{"compound": "gas-phase dissociation HfCl2(NMe2) → HfCl(NMe2) + Cl", "method": "r2SCAN-D4//ωB97X-D3(BJ)", "remark": "not checked against measurements; the spin-orbit correction may lower a closed shell slightly too much", "bond dissociation energy at 0 K [eV]": 5.49}
{"compound": "regular Si-Si bond near the Si4O5N2/Si(001) interface", "system": "depth 1.0 Å in Si (interface 1), 1 O + 3 Si coordination", "method": "HISS", "remark": "one site in one model; shallow levels aren't counted", "stable charge across the gap of Si [e]": 0.00}
{"compound": "gaseous AgCl(N2)⁻", "system": "doublet, in loosely held pieces, anion of: chloro(dinitrogen)silver", "method": "ωB97X-D3(BJ)", "zero-point energy [eV]": 0.181}
{"compound": "gaseous LaCl2(SH)", "system": "name: dichloro(sulfanyl)lanthanum", "method": "ωB97X-D3(BJ)", "Hirshfeld charge on the La atom [e]": 0.94, "Hirshfeld charge on each Cl atom [e]": -0.33, "Hirshfeld charge on the sulfanyl ligand [e]": -0.27}
{"compound": "dipolar dissociation (DD) channel e⁻ + SiBrI2 → I⁻ + [SiBrI]⁺ + e⁻ (gas phase)", "method": "PBE0-D3(BJ)//ωB97X-D3(BJ)", "remark": "not checked against measurements", "thermochemical threshold energy at 0 K [eV]": 7.57}
{"compound": "amorphous TiO2 with 4.1 OH per 100 Å² of surface", "system": "tetrakis(tert-butoxo)hafnium adsorbed, A = 1.46 nm² per cell", "method": "r2SCAN+rVV10", "remark": "crowded by its periodic images; one patch of a glass that a learned potential made", "shortest distance from the molecule's Hf to the surface's O [Å]": 2.13, "shortest distance from the molecule's O to the surface's Ti [Å]": 2.00, "elongation of the molecule's most stretched Hf-O bond on adsorption [%]": 15, "net Bader charge of the adsorbed molecule [e]": 0.15}
{"compound": "unsupported 10-cation-layer (111) slab cleaved from ferroelectric o-ZrO2 (Pca21)", "system": "c as the polar axis, unpassivated", "method": "PBEsol on r2SCAN+rVV10 geometries", "remark": "not checked against measurements", "energy of the crystal that it was cut from relative to the bulk monoclinic (P21/c) phase [meV per cation]": 52.3, "vacuum level at the polarization's positive face minus that at its negative face [eV]": -2.98}
{"compound": "TaCl5/Al(CH3)2Cl/H2 thermal ALD of Al3Ta (dosed in that order) on Al-terminated Al3Ta(110)", "system": "doses: 10 Pa for 2 s then 100 Pa for 10 s then 100 Pa for 10 s, with 5 s purges", "method": "a mean-field microkinetic model on rev-vdW-DF2 (worse than guessing on published processes)", "remark": "this model missed its lab check; saturation is unsure, as dense layers rebuild the surface; no growth of Al3Ta, with solid C favoured; that may be false, as this functional puts deposition too far uphill; the amount may depend on the film's assumed reach", "net Al growth per cycle (300 °C) [atoms/nm²]": 0.014, "net Ta growth per cycle (300 °C) [atoms/nm²]": 0.047}
{"compound": "low-density amorphous InGaZnO4 (5.53 g/cm³)", "system": "Ga atom (bonded to 4 O; 3.21 Å from the defect) at interstitial H (charge +1; as a hydroxyl; nearest metals Zn at 2.5 Å, In at 2.6 Å, Zn at 2.6 Å, Ga at 2.7 Å and Zn at 2.9 Å)", "method": "r2SCAN meta-GGA", "remark": "such values missed their lab check; a learned potential made the glass; the structure isn't a minimum in HSE06; includes a lasting rearrangement of the glass", "quadrupole coupling C_Q of ⁷¹Ga [MHz]": 15.9, "field-gradient asymmetry η": 0.36}
{"compound": "the gas-phase reaction RuO4 + Si(CH3)(OSiH3)3 → RuO3(OSi(OSiH3)3)(CH3)", "system": "second reactant: a molecular model of a methyl; surface modeled: a low-k organosilicate", "method": "ωB97M-V//ωB97X-D3(BJ)", "remark": "spin-contaminated", "Eckart tunneling factor at the highest transition state (100 °C)": 1.1, "Eckart tunneling factor at the highest transition state (200 °C)": 1.1, "Eckart tunneling factor at the highest transition state (300 °C)": 1, "Eckart tunneling factor at the highest transition state (400 °C)": 1}
{"compound": "vacuum-separated Hf0.5Zr0.5O2 (010) slab containing 6 cation planes and constructed from the nonpolar orthorhombic structure (space group Pbcn)", "system": "indices based on a 4.9 × 5.7 × 5.2 Å unit cell, layered Hf/Zr ordering, 2 adsorbed H2O per face, 26 Å² surface cell", "method": "r2SCAN on r2SCAN+rVV10 geometries", "remark": "not checked against measurements; it may have no barrier to the lower form; only metastable", "energy relative to the bulk monoclinic (P21/c) phase and free H2O at 0 K [meV per cation]": 77.4}
{"compound": "a-Si3N4 surface at coverages of 4.3 nm⁻² for NH2 and 4.3 nm⁻² for NH", "system": "etch step (*N)3SiF + HF(g) → (*N)2SiF2 + *NH (HF breaking the Si-N back bond), attack on the 1.75 Å bond of the Si with pre-reaction bonds to F (1.61 Å) and N (1.74, 1.74, 1.75 Å), in a cell of 1.16 nm²", "method": "HSE06-D3(BJ)//r2SCAN+rVV10", "remark": "not checked against measurements; its edge-sharing tetrahedra may be unusually reactive; one patch of a glass that a learned potential made; one site of one small amorphous model; the surface is metastable, as it has a lower form", "reaction energy (from the separated reactants to the product) [eV]": 0.60}
{"compound": "Si(111), with one H on each top Si atom, then modified (added HF: 3.5 per nm²)", "system": "recoil ejection of SiF3 from the surface, kick along the outward normal to the group SiF3 as a whole, which has 1 Si-Si bond to the surface and whose Si lies 0.93 Å below the highest atom, 1.15 nm² cell at 0 K", "method": "HSE06 on r2SCAN geometries", "remark": "the same calculation in r2SCAN missed its lab check on differences between elements' cohesive energies", "frozen-atom removal energy (to take neutral SiF3 far away with every atom frozen) [eV]": 3.15}
{"compound": "bare Cu(111)", "system": "ordered monolayer of the thiol C12H26S (R-SH → RS* + ½ H2, R = dodecyl), 5.21 molecules per nm², 2 per cell", "method": "rev-vdW-DF2", "remark": "without the metal adatoms that real thiolates bind", "number of gauche bonds in the tails [per cell]": 0, "mean number of bonds to the surface [per molecule]": 3, "mean bond length from the molecule's S to the surface's Cu [Å]": 2.40}
{"compound": "heavily doped InP (F-43m) with 1.56% substitution of P by Bi ([Bi] = 3.1×10²⁰ cm⁻³)", "system": "periodic doping, neutral charge state, lattice vectors held at pristine r2SCAN+rVV10 values, SOC off", "method": "LAK on r2SCAN geometries", "remark": "not checked against measurements", "theoretical band gap of the undoped host [eV]": 1.599, "theoretical gap between the doped cell's filled and empty bands (at the sampled k-points) [eV]": 1.493}
{"compound": "an extra Sr atom in organosilicate glass (SiCOH) with one methyl group to each Si", "system": "mean over cells' lowest sites", "method": "r2SCAN+rVV10 on r2SCAN geometries", "remark": "not checked against measurements; the glass is a bond-switching model", "transition level above valence band (+2/0) [eV]": 3.45}
{"compound": "the reaction chain-C6* → CCCCC* + C* on Al-terminated RuAl(100)", "system": "chain-C6: a chain of bare carbon atoms", "method": "rev-vdW-DF2", "C-C distance in the transition state (breaking bond) [Å]": 2.10, "magnitude of the transition state's imaginary frequency (rigid slab) [cm-1]": 267, "net Bader charge on the adsorbate in the transition state [e]": -4.19, "zero-point correction to the forward barrier [eV]": -0.04}
{"compound": "H atom transfer from adsorbed CH3C(CH3)NCCH3 to the Al-terminated θ-CuAl2(001) surface, leaving CH3C(CH2)NCCH3*", "method": "RPBE//rev-vdW-DF2", "remark": "not checked against measurements", "reaction energy (each species adsorbed separately) [eV]": 0.29}
{"compound": "monoclinic Al7ScN8", "space_group": "Cm", "system": "B replacing N, ordered-alloy cell, site 2a, Al coordination number 4, mean interatomic distance to these Al atoms 1.94 Å", "method": "r2SCAN meta-GGA", "remark": "the spin is unsure", "unpaired electrons (charge +4)": 0.0, "unpaired electrons (charge +3)": 1, "unpaired electrons (charge +1)": 3, "unpaired electrons (charge 0)": 2, "unpaired electrons (charge -1)": 1, "unpaired electrons (charge -2)": 0.0}
{"compound": "gaseous CF3CHF⁻", "system": "singlet, anion of: 1,2,2,2-tetrafluoroethyl radical", "method": "ωB97X-D3(BJ)", "shortest C-F bond length [Å]": 1.371, "longest C-F bond length [Å]": 1.455, "C-C distance [Å]": 1.466, "C-H bond length [Å]": 1.099}
{"compound": "monoclinic HfO2", "space_group": "P21/c", "system": "vacancy of O, on the O site with 3 Hf neighbours at a mean 2.08 Å, net spin 0 μB at charge +2 and 1 μB at charge +1", "method": "DD-r2SCAN", "remark": "such values missed their lab check", "relaxation energy (charge +2, from the geometry of charge +1) [eV]": 1.30, "Huang Rhys factor (charge +2, from the geometry of charge +1)": 44, "effective phonon energy (charge +2, along the +2/+1 configuration coordinate) [meV]": 25, "relaxation energy (charge +1, from the geometry of charge +2) [eV]": 1.30, "Huang Rhys factor (charge +1, from the geometry of charge +2)": 42, "effective phonon energy (charge +1, along the +2/+1 configuration coordinate) [meV]": 26}
{"compound": "SiI2OH(a) → SiIOH(a) + I(a) on the Si-terminated (112) face of the tetragonal polymorph of MoSi2", "method": "optB88-vdW//rev-vdW-DF2", "remark": "not checked against measurements", "reaction energy (each species adsorbed separately) [eV]": -0.34}
{"compound": "polar orthorhombic (Pca21) ZrO2 with Ba on 6.25% of the cation sites and compensating vacancies on 3.12% of the O sites", "system": "(001) film at -2% biaxial strain, one quasi-random Zr30Ba2O62 cell", "method": "r2SCAN meta-GGA", "remark": "not checked against measurements", "mean static permittivity (at fixed strain)": 24.7, "static permittivity normal to the film (at fixed strain)": 29.0, "mean optical permittivity": 4.98, "static permittivity along the long axis a (at fixed strain)": 21.4, "static permittivity along b (at fixed strain)": 23.9, "static permittivity along the polar axis c (at fixed strain)": 29.0}
{"compound": "polar orthorhombic (Pca21) ZrO2 with Ge on 6.25% of the cation sites", "system": "(001) film at +2% biaxial strain, one quasi-random Zr30Ge2O64 cell, uniform polarization reversal through the tetragonal structure", "method": "HSE06 on r2SCAN+rVV10 geometries", "remark": "not checked against measurements; the path passes a structure below both polar states", "switching barrier [meV per formula unit]": 5.2}
{"compound": "aluminum nitride (AlN)", "system": "Si replacing Al next to Ge replacing Al, charge 0, Cs symmetry, local vibrational mode: the only one, mainly a stretch of N-Si", "method": "r2SCAN meta-GGA", "share of the mode's kinetic energy (on an N 1.71 Å from the defect's Si)": 0.66, "share of the mode's kinetic energy (on the defect's Si)": 0.15, "share of the mode's kinetic energy (on an N 1.77 Å from the defect's Si)": 0.08}
{"compound": "zinc-blende cadmium sulphide", "space_group": "F-43m", "system": "Sn replacing S", "method": "HSE06 hybrid DFT", "transition level above valence band (+4/+1) [eV]": 0.89, "transition level below conduction band (+4/+1) [eV]": 1.22, "transition level above valence band (+1/0) [eV]": 1.43, "transition level below conduction band (+1/0) [eV]": 0.68, "transition level above valence band (0/-1) [eV]": 1.96, "transition level below conduction band (0/-1) [eV]": 0.15}
{"compound": "SiO2 on Si(001) under 1.5% biaxial tension", "system": "model's 3 Si atoms bonded to three Si and one H in the Si in a stack", "method": "PBEsol on HSE06 geometries", "remark": "atoms' shifts narrowly missed their lab check; one small model of the interface; the frozen core made Si's shifts 12% too large in test molecules", "mean initial-state Si 2p binding-energy shift (relative to the mean line inside the Si) [eV]": -0.28, "lowest initial-state Si 2p binding-energy shift (relative to the mean line inside the Si) [eV]": -0.40, "highest initial-state Si 2p binding-energy shift (relative to the mean line inside the Si) [eV]": -0.06}
{"compound": "loss of one H atom from adsorbed CNC(CH3)NC to the Co(0001) surface, leaving CNC(CH2)NC* and H*", "method": "optB88-vdW//rev-vdW-DF2", "remark": "not checked against measurements", "reaction energy (each species adsorbed separately) [eV]": 0.64}
{"compound": "gaseous InH2(NMe2)", "system": "name: (dimethylamido)dihydridoindium", "method": "PBE0-D3(BJ)//ωB97X-D3(BJ)", "remark": "not checked against measurements", "vertical ionization energy [eV]": 7.73, "adiabatic ionization energy [eV]": 7.25, "adiabatic electron affinity [eV]": 0.47, "anion vertical detachment energy [eV]": 1.15}
{"compound": "amorphous Al2O3 with 7.2 OH per 100 Å² of surface", "system": "reaction O-H* + BuCN → O-(BuCN·H)* (BuCN = pentanenitrile), A = 1.11 nm² per cell", "method": "ωB97M-V//r2SCAN+rVV10", "remark": "not checked against measurements; one patch of a glass that a learned potential made; the slab has a lower form", "reaction energy (from the separated reactants to the adsorbed products) [eV]": -0.59}
{"compound": "bixbyite In2O3", "space_group": "Ia-3", "system": "Cu on In's site, S6-symmetric In site, charge +2, no free-carrier scattering, 1e20 defects/cm³", "method": "r2SCAN + T-matrix and Boltzmann transport", "remark": "this method missed its lab check on dopants that give free carriers; the defect's scattering is probably a little low; sensitive to a small gap between the defect's levels", "lattice thermal conductivity at 200 K [W/(m K)]": 19.6, "lattice thermal conductivity at 400 K [W/(m K)]": 8.97, "lattice thermal conductivity at 600 K [W/(m K)]": 6.06}
{"compound": "interstitial N atom at the Σ5 (310)[001] symmetric tilt boundary of fluorite-structured NiSi2", "system": "areal solute density 1/0.92 nm⁻²", "method": "r2SCAN meta-GGA", "remark": "not checked against measurements; the fracture surfaces are metastable; the cut leaves faces that lie above the crystal's plain ones", "Rice-Wang change in the work of separation per solute atom (negative if embrittling) (solute left where the cleavage finds it) [eV]": 0.42, "change in the work of separation per area (solute left where the cleavage finds it) [J/m²]": 0.07, "free-surface segregation energy from an interstitial site in bulk NiSi2 (negative if bound) (solute left where the cleavage finds it) [eV]": -1.39}